Simulation summary

[PET-OMAD-S (machine-learned potential)] Ag2ClI (space group P3m1), +1.5% uniaxial strain along [11-20]: volume per atom = 29.6 Å³ per atom
[r²SCAN] Zn3GeS4 (space group Pmm2): volume per atom = 21.5 Å³ per atom
[LDA] LaMnNP (space group P4/nmm), ε_biax = -1.5% in the (001) plane: density of states within about 0.2 eV of the Fermi energy = 0.581 states/eV per atom, spin polarisation of the electronic states near the Fermi level = 6.90 %, largest atomic spin magnetic moment = 0.441 μB
[DD-r2SCANH] Bi2Ge2O7 (space group Fd-3m), [001] axis strained by +2.4%, remaining dimensions unchanged: calculated band gap = 4.03 eV
[r²SCAN] Hf3ZrSi2Te2 (space group P3m1): density of states within about 0.2 eV of the Fermi energy = 0.249 states/eV per atom, VRH shear modulus G = 61.15 GPa, Young's modulus E in the Hill approximation = 154.1 GPa, C11 = 159.9 GPa, C12 = 74.71 GPa, C13 = 78.74 GPa
[PBEsol] Na2YBiO4 (space group P2/m): lowest Γ-point phonon frequency excluding acoustic modes (imaginary reported as negative) = 72.72 cm^-1, orientationally averaged electronic relative permittivity ε_r,∞ = 4.527, orientationally averaged refractive index in the long-wavelength limit = 2.128
[HSE06] CdInGaGeN4 (space group I-4): calculated band gap = 1.79 eV
[B3PW91] MgBi2O6 (space group P42/mnm): calculated E_g (direct) = 1.316 eV [expt.: band gap = 1.61 eV (trirutile)]